Q: What does PBE give for a neutral Hg-on-Cd antisite (Hg_Cd) (site 2 of 4) in Cd4Hg2S3Se3 (P3m1, trigonal) (36-site supercell, all Δμ = 0 relative to the elemental phases)?
A: The E_f is 0.91 eV.

Q: What does Stillinger-Weber (force field) give for Cd2Zn3S3Te2 (R3m, rhombohedral)?
A: The G_Hill is 33.13 GPa, the Hill-averaged Young's modulus is 87.39 GPa, the elastic stiffness c11 is 139.9 GPa, the elastic stiffness c12 is 65.95 GPa, the elastic stiffness c13 is 50.38 GPa and the elastic stiffness c33 is 117.0 GPa.

Task: estimate the PET-MAD-S 1.6 (machine-learned potential) result for Pt2S2SeTe (P3m1, trigonal) (remark: doubtful: it includes the strain energy of another functional's geometry).
Answer: heat of formation -0.37 eV atom⁻¹

Task: estimate the r2SCAN result for a neutral Ta vacancy in TaNbAsP (Imm2) (36-atom cell).
Answer: D(E) averaged from about 0.4 eV below to about 0.4 eV above E_F 0.372 states/eV per atom

Task: estimate the PW91 result for a (10-10) film of AuCuSn2 (about 8 Å thick, with In for the outermost Sn).
Answer: work function φ 3.98 eV

Task: estimate the LDA result for the (0 1 0) MgZnO2 surface (Cm, monoclinic) (6.6-Å-thick slab).
Answer: ionisation energy 6.07 eV

Q: What does PBE give for the (11-20) GeSnPCl surface (R3m, rhombohedral) (7.8-Å-thick slab) (remark: doubtful: it includes the strain energy of another functional's geometry)?
A: The E_surf is 0.20 J/m².

Q: What does LDA give for a neutral O interstitial (O_i) in TaNbCN (R3m, rhombohedral) (28-atom supercell)?
A: The D(E) averaged from about 0.4 eV below to about 0.4 eV above E_F is 0.303 states/eV per atom.

Q: What does EAM (force field) give for Pt2AgCu4Al3 (Cm, monoclinic) (remark: doubtful: it relaxed to a cell whose proportions differ from the given one's by over 8%)?
A: The minimum optical phonon frequency ω_min at the Γ point (imaginary modes negative) is -36.71 cm^-1.

Q: What does rev-vdW-DF2 give for an ultrathin sheet of Pb3SnO4 (Pmm2, orthorhombic) (number of layers: 2) (remark: doubtful)?
A: The electron affinity is 3.42 eV.

Task: estimate the PBE result for a substitutional N impurity at the C site (N_C) (next to 6 Zr) in Hf3Zr2C5 (R-3m, rhombohedral) (6.67% N doping).
Answer: D(E) averaged from about 0.4 eV below to about 0.4 eV above E_F 0.151 states/eV per atom

Task: estimate the r²SCAN+rVV10 result for a substitutional Y impurity at the Mg site (Y_Mg) (site 2 of 2) in Mg2Zn5O7 (R3m, rhombohedral) (sublattice concentration 1/6).
Answer: substitutional energy -0.19 eV

Q: What does PET-OMat-S (machine-learned potential) give for Hf2TaSi9C12 (P31m, trigonal)?
A: The B_0 is 184 GPa.

Q: What does PBEsol give for a neutral missing Al atom (v_Al) (next to 8 Al, 3 Nb and 1 Ta) in TaNbAl6 (C2/m, monoclinic) (24-atom supercell)?
A: The D(E) averaged from about 0.4 eV below to about 0.4 eV above E_F is 0.387 states/eV per atom.

Q: What does r2SCAN give for the (1 0 0) CoNi2Si6 surface (Immm, orthorhombic) (3.8-Å-thick slab) (remark: doubtful)?
A: The D(E) averaged from about 0.2 eV below to about 0.2 eV above E_F is 0.285 states/eV per atom.

Task: estimate the PBE result for K3Cl2Br (Immm).
Answer: cell volume per atom 34.1 Å³/atom

Task: estimate the PBEsol result for the (1 1 0) Si2N2O surface (Cmc21, orthorhombic) (4.7-Å-thick slab).
Answer: mean nearest-neighbour distance 1.637 Å, distance between the top and bottom atomic planes of the slab 3.082 Å and closest atom–atom distance 1.608 Å

Task: estimate the PBEsol result for a neutral missing Si atom (v_Si) (site 7 of 9) in GeSi3 (P1, triclinic) (24-atom supercell).
Answer: mean outward NN displacement Δr around the defect -0.143 Å and maximum change in position of a host atom 0.335 Å

Q: What does HSE06@PBE give for the (1 0 0) Ta2O5 surface (Pmmn, orthorhombic) (7.7-Å-thick slab)?
A: The ionisation energy is 7.65 eV.

Q: What does PET-OMat-S (machine-learned potential) give for a substitutional Cd impurity at the In site (Cd_In) in In2Ga5P7 (Imm2, orthorhombic) (sublattice concentration 1/4)?
A: The substitutional energy is 0.70 eV.

Task: estimate the PBE result for the (10-10) surface of dhcp Co (P63/mmc) (8.6 Å film).
Answer: work function φ 4.79 eV
As measured, Co (phase not stated) has a work function of 5 eV (clean surface in vacuum).

Q: What does PBEsol give for the (010) surface of Li2TaNbO6 (Amm2) (6.6 Å film)?
A: The ionisation energy is 7.84 eV.

Q: What does rVV10 give for an ultrathin sheet of AuH4CoO4 (P-1, triclinic) (number of layers: 2) (remark: doubtful: the cells may differ in a second way, such as a distortion that only some of them made, so their differences needn't come from the stated change)?
A: The energy of cleavage is -0.20 J/m².

Task: estimate the PBEsol result for the (0 0 1) monoclinic HfO2 surface (7.8-Å-thick slab) (remark: doubtful: the cells may differ in a second way, such as a distortion that only some of them made, so their differences needn't come from the stated change).
Answer: E_surf 1.61 J/m²

Q: What does SevenNet-0 (machine-learned potential) give for MoW5C3Si3 (P31m)?
A: The G_Hill is 74.01 GPa, the Hill-averaged Young's modulus is 203.1 GPa, the highest zone-center phonon frequency of the computed cell is 654.8 cm^-1 and the mixing enthalpy with respect to P-6m2 Mo2CSi and P-6m2 W2CSi is -12.67 meV/atom.

Q: What does PBEsol give for Ta2CrWN4 (Pm, monoclinic)?
A: The net magnetic moment μ is 0.19 μB per atom.

Task: estimate the SevenNet-0 (machine-learned potential) result for Rh3Co2Al5 (C2/m, monoclinic).
Answer: G_Hill 42.52 GPa, Hill-averaged Young's modulus 118.1 GPa, polycrystalline Poisson's ratio ν (Hill average) 0.389, v_L (polycrystal) 5.699 km s⁻¹, transverse acoustic velocity v_T in polycrystalline form 2.427 km s⁻¹ and elastic-constant Debye temperature T_D 348.1 K

Q: What does PBE give for the (1 0 0) Si3CGe2 surface (I-4m2, tetragonal) (7.2-Å-thick slab)?
A: The D(E) averaged from about 0.2 eV below to about 0.2 eV above E_F is 0.241 states/eV per atom.

Task: estimate the LDA (VWN) result for MgAg2 (Fd-3m, cubic).
Answer: computed E_gap 0.00 eV

Q: What does PET-MAD-S 1.6 (machine-learned potential) give for orthorhombic AgF2 (remark: doubtful: it includes the strain energy of another functional's geometry)?
A: The heat of formation is -1.31 eV atom⁻¹.
As measured, it has a formation enthalpy of -370 kJ/mol (298 K).

Task: estimate the MACE-MPA-0 (machine-learned potential) result for a neutral missing Ti atom (v_Ti) in cubic SrTiO3 (Pm-3m, cubic) (35-site supercell, all Δμ = 0 relative to the elemental phases).
Answer: E_f 14.28 eV

Q: What does HSE06 give for MgCd3O4 (Amm2)?
A: The computed E_gap is 1.71 eV.